Simulation summary

| Compound | System | Theory | Remark | G_ads (harmonic), 10 Pa, 200 °C [eV] | G_ads (harmonic), 10 Pa, 300 °C [eV] | G_ads (harmonic), 10 Pa, 400 °C [eV] |
|---|---|---|---|---|---|---|
| SiH2Br2 adsorbed on Mo/Si-terminated tetragonal MoSi2(110) | - | optB88-vdW//rev-vdW-DF2 | the same calculation in rev-vdW-DF2 missed its lab check on binding energies; a pose with a barely broken bond is lower; some starts fell apart, so it may be short-lived | -0.71 | -0.45 | -0.19 |
| adsorbed SiH₃CH₃ on Ni–Si-terminated NiSi(010) (lattice constants ordered b < a < c) | - | r2SCAN+rVV10//rev-vdW-DF2 | the same calculation in rev-vdW-DF2 missed its lab check on binding energies | 0.14 | 0.38 | 0.63 |
| O3 adsorbed on Rh(211) | - | rev-vdW-DF2 | this method missed its lab check on binding energies; some starts fell apart, so it may be short-lived | -1.90 | -1.67 | -1.44 |
| Mo(110) with adsorbed CH₃CH₂CH₃ | - | r2SCAN+rVV10//rev-vdW-DF2 | the same calculation in rev-vdW-DF2 missed its lab check on binding energies | 0.60 | 0.82 | 1.03 |
| 1,3-CHD/Ru(10-11) | chd: 1,3-cyclohexadiene | optB88-vdW//rev-vdW-DF2 | the same calculation in rev-vdW-DF2 missed its lab check on binding energies; some starts fell apart, so it may be short-lived | -1.16 | -0.87 | -0.57 |
| CO(ads) on IrSi(011) (b < a < c setting) with outermost Si layer | - | r2SCAN+rVV10//rev-vdW-DF2 | the same calculation in rev-vdW-DF2 missed its lab check on binding energies | -0.42 | -0.18 | 0.05 |
| SiF2I2 adsorbed on Si-terminated Mo5Si3(110) | - | r2SCAN+rVV10//rev-vdW-DF2 | the same calculation in rev-vdW-DF2 missed its lab check on binding energies | 0.72 | 0.97 | 1.23 |
| cyclopentadiene adsorbed on Co/Si-terminated CoSi₂(110) | - | rev-vdW-DF2 | this method missed its lab check on binding energies | -0.15 | 0.14 | 0.43 |